According to hybrid DFT (HSE06), an As atom occupying a P lattice site in B2Mo5P (Fmmm) (1 in 4) has an average DOS within approximately ±0.4 eV of the Fermi level of 0.508 states/eV per atom.
At the r²SCAN+SOC level, Hf substituting for Y in YScAg4 (P4/mmm) (1 in 4) shows an average DOS within approximately ±0.4 eV of the Fermi level of 0.379 states/eV per atom.
According to hybrid DFT (HSE06), the (100) surface of Ba2MgBi2 (Cmc21) (9.9 Å film) has a mean nearest-neighbour distance of 3.118 Å, a vertical distance between the film's topmost and bottommost nuclei of 7.941 Å and a min. internuclear distance of 2.860 Å.
At the DFT-LDA level, a Ge atom occupying an As lattice site in AsPdRu (F-43m) (1 in 16) shows an average DOS within approximately ±0.4 eV of the Fermi level of 0.533 states/eV per atom.